theta-Al2O3 in C2/m, Hf on Al's site next to Mg on Al's site, in its lowest form at each charge / HSE06 (remark: not checked against measurements) / lowest eigenvalue of the elastic dipole tensor in charge state 0 (positive for lattice expansion) 17.8 eV / second-largest principal component of the elastic dipole tensor for charge state 0 (positive if the defect expands the lattice) 21.1 eV / maximum eigenvalue of the elastic dipole tensor Pij for q = 0 (positive = expansive) 22.1 eV
monoclinic ZrO2 in P21/c, No. 14, zirconium-site silicon complexed with zirconium-site tantalum, charge-state-specific ground-state geometry / DD-r2SCAN (remark: not checked against measurements) / lowest principal elastic dipole moment at charge +1 and EF = Ev (positive sign: defect expands the lattice) -22.6 eV / intermediate principal value of the elastic dipole tensor (positive = expansive) for charge state +1, Fermi level at the VBM -4.2 eV / largest elastic dipole eigenvalue at charge +1, Fermi energy at the valence-band maximum (positive if the lattice expands) -1.3 eV
monoclinic HfO2 in P21/c, Ta on Hf's site next to interstitial N, in its lowest form at each charge / DD-r2SCAN (remark: the pair may not be bound; not checked against measurements) / lowest principal elastic dipole moment at charge +2 and EF = Ev (positive sign: defect expands the lattice) -9.1 eV / intermediate principal value of the elastic dipole tensor (positive = expansive) for charge state +2, Fermi level at the VBM 2.2 eV / largest elastic dipole eigenvalue at charge +2, Fermi energy at the valence-band maximum (positive if the lattice expands) 4.8 eV
AlN, nitrogen-site sulfur complexed with aluminum-site titanium, charge-state-specific ground-state geometry / HSE06 (remark: not checked against measurements) / lowest eigenvalue of the elastic dipole tensor in charge state 0 (positive for lattice expansion) 19.0 eV / second-largest principal component of the elastic dipole tensor for charge state 0 (positive if the defect expands the lattice) 24.9 eV / maximum eigenvalue of the elastic dipole tensor Pij for q = 0 (positive = expansive) 24.9 eV
GaN, nitrogen-site fluorine complexed with gallium-site magnesium, charge-state-specific ground-state geometry / HSE06 (remark: not checked against measurements) / lowest principal elastic dipole moment at charge -1 and EF = Ev (positive sign: defect expands the lattice) 1.2 eV / intermediate principal value of the elastic dipole tensor (positive = expansive) for charge state -1, Fermi level at the VBM 9.8 eV / largest elastic dipole eigenvalue at charge -1, Fermi energy at the valence-band maximum (positive if the lattice expands) 16.3 eV
4H-SiC in P63mc, O on C's site next to Ti on Si's site, in its lowest form at each charge / r2SCAN (remark: not checked against measurements) / lowest principal elastic dipole moment at charge +1 and EF = Ev (positive sign: defect expands the lattice) -4.2 eV / intermediate principal value of the elastic dipole tensor (positive = expansive) for charge state +1, Fermi level at the VBM 7.9 eV / largest elastic dipole eigenvalue at charge +1, Fermi energy at the valence-band maximum (positive if the lattice expands) 12.8 eV
GaAs, gallium-on-arsenic antisite complexed with an interstitial hydrogen atom, charge-state-specific ground-state geometry / DD-r2SCAN (remark: the spin is unsure) / lowest principal elastic dipole moment at charge +1 and EF = Ev (positive sign: defect expands the lattice) -0.1 eV / intermediate principal value of the elastic dipole tensor (positive = expansive) for charge state +1, Fermi level at the VBM 9.5 eV / largest elastic dipole eigenvalue at charge +1, Fermi energy at the valence-band maximum (positive if the lattice expands) 11.0 eV
Si, substitutional sulfur atom complexed with a substitutional tin atom, charge-state-specific ground-state geometry / DD-r2SCAN / lowest principal elastic dipole moment at charge +1 and EF = Ev (positive sign: defect expands the lattice) 4.8 eV / intermediate principal value of the elastic dipole tensor (positive = expansive) for charge state +1, Fermi level at the VBM 7.8 eV / largest elastic dipole eigenvalue at charge +1, Fermi energy at the valence-band maximum (positive if the lattice expands) 7.8 eV
monoclinic Ga2O3, oxygen-site nitrogen complexed with gallium-site zinc, charge-state-specific ground-state geometry / r2SCAN (remark: the pair may not be bound; not checked against measurements) / lowest principal elastic dipole moment at charge -2 and EF = Ev (positive sign: defect expands the lattice) 8.3 eV / intermediate principal value of the elastic dipole tensor (positive = expansive) for charge state -2, Fermi level at the VBM 10.6 eV / largest elastic dipole eigenvalue at charge -2, Fermi energy at the valence-band maximum (positive if the lattice expands) 10.8 eV